Computed values

Calculations on ZrMo2O8 (C2/m) (+1.12% shear strain between [100] and [010]) with r²SCAN+D3(BJ) yield a lowest ω_opt(Γ) (< 0 if imaginary) of 70.70 1/cm.
With EAM (force field), we obtain for B2 nickel monoaluminide (+2.25% shear deformation between [001] and [110]) a lowest ω_opt(Γ) (< 0 if imaginary) of 310.0 1/cm.
With r²SCAN, we obtain for BAl2PAs2 (Immm, orthorhombic) a lowest ω_opt(Γ) (< 0 if imaginary) of -493.4 1/cm.
Calculations on Ta5Si (R-3m, rhombohedral) with HSE06 (remark: doubtful: the cells may differ in a second way, such as a distortion that only some of them made, so their differences needn't come from the stated change) yield a lowest ω_opt(Γ) (< 0 if imaginary) of -94.42 1/cm.